Simulation summary

| Formula | System | Theory | Remark | Electron binding energy of occupied level 2, numbered downward from the highest with degenerate levels taken together [eV] | Electron binding energy of occupied level 3, numbered downward from the highest with degenerate levels taken together [eV] | Electron binding energy of occupied level 4, numbered downward from the highest with degenerate levels taken together [eV] | Electron binding energy of occupied level 5, numbered downward from the highest with degenerate levels taken together [eV] | Electron binding energy of occupied level 6, numbered downward from the highest with degenerate levels taken together [eV] | Electron binding energy of occupied level 7, numbered downward from the highest with degenerate levels taken together [eV] |
|---|---|---|---|---|---|---|---|---|---|
| gaseous SnMe3(OAc) | name: (acetato)trimethyltin | G0W0@ωB97X-D3(BJ)//ωB97X-D3(BJ) | not checked against measurements | 10.4 | 10.5 | 11.1 | 11.4 | 13.5 | 13.9 |
| gaseous SbH2(NEt2) | name: (diethylamido)dihydridoantimony | G0W0@ωB97X-D3(BJ)//ωB97X-D3(BJ) | not checked against measurements | 9.5 | 11.4 | 12.0 | 12.2 | 12.7 | 13.1 |